B1 N1 (space group F-43m, No. 216), C–C defect pair (C_N–C_N), charge +1, spin 1/2, about C2v symmetry, nucleus: B with 4 N at 1.54 to 1.56 Å, 3.83 Å from the atom with the most spin, mean of 2 alike
functional: PBEsol on HSE06 geometries
isotropic hyperfine parameter a for ¹¹B: 1.41 MHz
¹¹B anisotropic hyperfine constant b (A∥ = a + 2b): 1.51 MHz
C_Q(¹¹B): 0.09 MHz
spin density integrated over the atom's Voronoi cell: 0.009 electrons

Ga1 N1, Fe–B defect pair (Fe_Ga–B_Ga), charge +1, spin 3, about C1 symmetry, nucleus: B with 3 N at 1.52 to 1.53 Å, part of the defect, 3.16 Å from the atom with the most spin
functional: r2SCAN on HSE06 geometries
remark: a state with opposed spins is lower; not HSE06's ground state; in a test radical the isotropic part was over 25% off the all-electron value
isotropic hyperfine parameter a for ¹¹B: 1.26 MHz
¹¹B anisotropic hyperfine constant b (A∥ = a + 2b): 0.62 MHz